DFT results

At the transition-state theory on r²SCAN+rVV10 level, MoO2Cl2 adsorbed on a full inhibitor layer of p-toluidine (bound by toluidine → C7H8N* + ½ H2; 5.6 per nm²) on clean (100) surface of TiN (1.78 nm² cell) (remark: not checked against measurements; with estimated vibrations) shows a log10 of the molecular desorption rate constant in s⁻¹ at 250 °C of 12.7.
According to transition-state theory on optB88-vdW//r²SCAN+rVV10, tetrakis(dimethylamido)hafnium adsorbed on a full inhibitor layer of octylphosphonic acid (bound by OctPO3H2 → PC8H18O3* + ½ H2; 5.4 per nm²), less one molecule per cell, on clean Cu(111) (1.48 nm² cell) (remark: not checked against measurements; the reference layer relaxed to a lower form; with estimated vibrations) has a log10 of the molecular desorption rate constant in s⁻¹ at 150 °C of 12.0.
At the transition-state theory on r²SCAN+rVV10 level, tetrakis(dimethylamido)hafnium adsorbed on a full inhibitor layer of benzoic acid (bound by PhCOOH + NH2* → C7H5O2* + NH3; 4.3 per nm²), less one molecule per cell, on amorphous Si3N4 with 4.3×10¹⁴ cm⁻² NH2 and 4.3×10¹⁴ cm⁻² NH (1.16 nm² cell) (remark: not checked against measurements; one patch of a glass that a learned potential made; the slab has a lower form; with estimated vibrations) shows a log10 of the molecular desorption rate constant in s⁻¹ at 150 °C of 11.8.
At the transition-state theory on r²SCAN+rVV10 level, trimethylgallium adsorbed on a full inhibitor layer of (dimethylamino)trimethylsilane (bound by SiMe3(NMe2) + H* → SiC3H9* + C2H7N; 2.5 per nm²) on amorphous HfO2 with 6.7 OH per nm² (1.19 nm² cell) (remark: not checked against measurements; one patch of a glass that a learned potential made; with estimated vibrations) shows a log10 of the molecular desorption rate constant in s⁻¹ at 150 °C of 11.4.
At the transition-state theory on rev-vdW-DF2//r²SCAN+rVV10 level, H2 adsorbed on Cu2O(100) with 5.6 bridging OH per nm² (a model of copper's native oxide), carrying the product of CoCp(CO)2 → C7H4CoO2* + H* (by C-H scission) (1.43 nm² cell) (remark: not checked against measurements; the precursor's own reaction is doubtful) shows a log10 of the molecular desorption rate constant in s⁻¹ at 450 °C of 13.1.
According to transition-state theory on optB88-vdW//r²SCAN+rVV10, tetrakis(dimethylamido)hafnium adsorbed on a full inhibitor layer of butanethiol (bound by BuSH → C4H9S* + ½ H2; 5.0 per nm²) on (110)-oriented Mo with a (2×1) superstructure of O in threefold hollows (one O per two surface Mo atoms) (1.82 nm² cell) (remark: not checked against measurements; with estimated vibrations) has a log10 of the molecular desorption rate constant in s⁻¹ at 150 °C of 9.2, a log10 of the molecular desorption rate constant in s⁻¹ at 250 °C of 11.1 and a log10 of the molecular desorption rate constant in s⁻¹ at 350 °C of 12.4.
According to transition-state theory on ωB97M-V//r²SCAN+rVV10, TiI4 adsorbed on a full inhibitor layer of (dimethylamino)trimethylsilane (bound by SiMe3(NMe2) + H* → SiC3H9* + C2H7N; 0.7 per nm²) on methylated amorphous SiO2 with 2.8 Si-CH3/nm² and 1.4 OH/nm² (model of SiOCH) (1.45 nm² cell) (remark: not checked against measurements; one patch of a glass that a learned potential made; the slab may have a lower form; with estimated vibrations) has a log10 of the molecular desorption rate constant in s⁻¹ at 250 °C of 11.8 and a log10 of the molecular desorption rate constant in s⁻¹ at 400 °C of 13.1.
According to transition-state theory on rev-vdW-DF2//r²SCAN+rVV10, tetrakis(dimethylamido)hafnium adsorbed on a full inhibitor layer of (dimethylamino)trimethylsilane (bound by SiMe3(NMe2) → SiC5H14N* + H*; 2.7 per nm²) on CoSi2(111) (bare, Si-Co-Si termination) (1.10 nm² cell) (remark: not checked against measurements; with estimated vibrations) has a log10 of the molecular desorption rate constant in s⁻¹ at 150 °C of 12.8.
At the transition-state theory on ωB97M-V//r²SCAN+rVV10 level, Si3H8 adsorbed on Si(110) surface with each topmost Si atom capped by one hydrogen atom (1.25 nm² cell) (remark: not checked against measurements) shows a log10 of the molecular desorption rate constant in s⁻¹ at 150 °C of 12.3.
At the transition-state theory on r²SCAN+rVV10 level, triisobutylaluminium adsorbed on a full inhibitor layer of butanethiol (bound by BuSH → C4H9S* + ½ H2; 6.1 per nm²), less one molecule per cell, on bare W(110) (1.48 nm² cell) (remark: not checked against measurements; the reference layer relaxed to a lower form; with estimated vibrations) shows a log10 of the molecular desorption rate constant in s⁻¹ at 150 °C of 12.2.
At the transition-state theory on rev-vdW-DF2//r²SCAN+rVV10 level, tricarbonyl(trimethylenemethane)ruthenium adsorbed on a full inhibitor layer of ethanol (bound by EtOH + OH* → C2H5O* + H2O; 3.4 per nm²) on model native oxide of Mo: a-MoO3, 4.1 OH nm⁻² (1.46 nm² cell) (remark: not checked against measurements; one patch of a glass that a learned potential made; with estimated vibrations) shows a log10 of the molecular desorption rate constant in s⁻¹ at 150 °C of 12.1.
At the transition-state theory on rev-vdW-DF2//r²SCAN+rVV10 level, (1-ethyl-1,4-cyclohexadiene)(ethylbenzene)ruthenium adsorbed on a full inhibitor layer of (dimethylamino)trimethylsilane (bound by SiMe3(NMe2) → SiC5H14N* + ½ H2; 1.9 per nm²) on bare Ru(0001) (1.57 nm² cell) (remark: not checked against measurements; with estimated vibrations) shows a log10 of the molecular desorption rate constant in s⁻¹ at 150 °C of 12.5.
According to transition-state theory on ωB97M-V//r²SCAN+rVV10, H2 adsorbed on AlN(0001), with NH2 on three in four of the top Al atoms and NH3 on the rest, carrying the product of N-H* + MoOF4 → N-MoOF3* + HF (1.00 nm² cell) (remark: not checked against measurements; the polar slab has an unscreened field; the precursor's own reaction is doubtful; the reference surface relaxed to a lower form) has a log10 of the molecular desorption rate constant in s⁻¹ at 150 °C of 12.9, a log10 of the molecular desorption rate constant in s⁻¹ at 250 °C of 12.9, a log10 of the molecular desorption rate constant in s⁻¹ at 350 °C of 12.9 and a log10 of the molecular desorption rate constant in s⁻¹ at 450 °C of 12.9.
At the transition-state theory on r²SCAN+rVV10 level, H2 adsorbed on a-Al2O3 (7.2 OH/nm²) bearing O-MoOF3* from O-H* + MoOF4 → O-MoOF3* + HF (1.11 nm² cell) (remark: not checked against measurements; one patch of a glass that a learned potential made; the slab has a lower form) shows a log10 of the molecular desorption rate constant in s⁻¹ at 350 °C of 13.1 and a log10 of the molecular desorption rate constant in s⁻¹ at 450 °C of 13.1.
According to transition-state theory on r²SCAN+rVV10, tricarbonyl(trimethylenemethane)ruthenium adsorbed on a full inhibitor layer of (dimethylamino)trimethylsilane (bound by SiMe3(NMe2) + H* → SiC3H9* + C2H7N; 3.3 per nm²), less one molecule per cell, on Si0.5Ge0.5(100) whose mixed Si-Ge dimers bear OH on Si and H on Ge, on alternating sides of the row (1.22 nm² cell) (remark: not checked against measurements; one random arrangement of the alloy; with estimated vibrations) has a log10 of the molecular desorption rate constant in s⁻¹ at 150 °C of 12.1.
According to transition-state theory on r²SCAN+rVV10, H2 adsorbed on hydroxylated monoclinic ZrO2(-111), with 4.5 bridging OH per nm², carrying the product of O-H* + Ru(EtCp)(NC4H4) → O-Ru(EtCp)* + pyrrole (1.33 nm² cell) (remark: not checked against measurements; the precursor's own reaction is doubtful) has a log10 of the molecular desorption rate constant in s⁻¹ at 150 °C of 12.9.
According to transition-state theory on rev-vdW-DF2//r²SCAN+rVV10, H2 adsorbed on wurtzite CoO(0001) with 5.7 bridging OH per nm² (a model of cobalt's native oxide), carrying the product of O-H* + Mo(NtBu)2(NMe2)2 → O-Mo(NtBu)2(NMe2)* + HNMe2 (1.40 nm² cell) (remark: not checked against measurements; the reference surface relaxed to a lower form; this method nearly closes the oxide's gap) has a log10 of the molecular desorption rate constant in s⁻¹ at 150 °C of 12.6, a log10 of the molecular desorption rate constant in s⁻¹ at 250 °C of 12.6, a log10 of the molecular desorption rate constant in s⁻¹ at 350 °C of 12.5 and a log10 of the molecular desorption rate constant in s⁻¹ at 450 °C of 12.5.